First-principles data

Zr3Sc2Ge4 (space group P21/c)
functional: PBEsol
ΔEf: -0.9 eV per atom

NiSrP (space group P-6m2)
functional: r2SCAN
ΔEf: -1.0 eV per atom

plutonium monosilicide (PuSi) (space group Pnma)
functional: r2SCAN
ΔEf: -0.7 eV per atom

NiBa6Na2 (space group Fm-3m)
functional: r2SCAN
ΔEf: 0.0 eV per atom

calcium orthoplumbate (Ca2PbO4) (space group Pbam)
functional: r2SCAN
ΔEf: -2.4 eV per atom

Zn3Fe5 (space group Cmmm)
functional: r2SCAN
ΔEf: 0.0 eV per atom

FeGa2S4 (space group P-3m1)
functional: r2SCAN+rVV10
ΔEf: -0.7 eV per atom

PtCa2N2 (space group Immm)
functional: r2SCAN+rVV10
ΔEf: -0.8 eV per atom

Sn3RbAs3 (space group Pnma)
functional: r2SCAN+rVV10
ΔEf: -0.3 eV per atom

AlZn2O2N (space group Cc)
functional: r2SCAN
ΔEf: -1.7 eV per atom

orthorhombic VErO3
functional: HSE06
ΔEf: -3.3 eV per atom

OI-hafnia
functional: r2SCAN
ΔEf: -3.8 eV per atom
measured: HfO2 (monoclinic, P21/c): formation enthalpy = -1144.7 kJ/mol, or -3.9547 eV/atom (298 K)

Ti3GeN2 (space group P63/mmc)
functional: r2SCAN
ΔEf: -1.5 eV per atom

RhIn31Te16S32 (space group P1)
functional: r2SCAN+rVV10
ΔEf: -0.6 eV per atom

HgAg2GeSeS3 (space group Pc)
functional: r2SCAN+rVV10
ΔEf: -0.3 eV per atom

Fe4LuGe2 (space group Pnnm)
functional: r2SCAN
ΔEf: -0.3 eV per atom

Y3Co4 (space group Immm)
functional: r2SCAN
ΔEf: -0.1 eV per atom

Be2Si2AsP3 (space group C2)
functional: r2SCAN
ΔEf: -0.4 eV per atom

Ac3CoO6 (space group Cmc21)
functional: r2SCAN
ΔEf: -3.0 eV per atom

TaY3O7 (space group C2221)
functional: HSE06
ΔEf: -3.6 eV per atom

Al3Rh4Li (space group Im-3m)
functional: r2SCAN
ΔEf: -1.0 eV per atom

SrAgSb (space group P63/mmc)
functional: r2SCAN
ΔEf: -0.9 eV per atom

IrSnSe (space group P21/c)
functional: r2SCAN
ΔEf: -0.5 eV per atom

GaNiTa4 (space group P4/mcc)
functional: r2SCAN
ΔEf: -0.3 eV per atom

GaMgGeN3 (space group Cc)
functional: r2SCAN
ΔEf: -0.7 eV per atom

SnMgK2Te4 (space group I-42m)
functional: r2SCAN
ΔEf: -0.9 eV per atom

Mo3Ni2N (space group P4132)
functional: r2SCAN
ΔEf: -0.3 eV per atom

Sn3CuSr2 (space group Fmmm)
functional: r2SCAN
ΔEf: -0.6 eV per atom

Y12Co6Te (space group Im-3)
functional: r2SCAN
ΔEf: -0.2 eV per atom

InCo2Er (space group Pmma)
functional: r2SCAN
ΔEf: -0.3 eV per atom

shandite-type Sn2Ni3S2
functional: r2SCAN
ΔEf: -0.4 eV per atom

Ga8Mg16CuAg7Te32 (space group I-42m)
functional: HSEsol
ΔEf: -0.7 eV per atom